{"formula": "one N atom replacing one O atom in a-InGaZnO4 at a reduced density of 5.24 g/cm³", "case": "at an O site originally bonded to Ga at 1.86 Å, Ga at 1.90 Å, Zn at 2.03 Å, Zn at 2.27 Å, Fermi level at the conduction band minimum, against ½N2 and ½O2", "xc": "HISS", "remark": "a learned potential made the glass; not checked against measurements, and a related check on crystals missed; one site in one model; includes a lasting rearrangement of the glass", "formation energy at charge +1 [eV]": 6.95}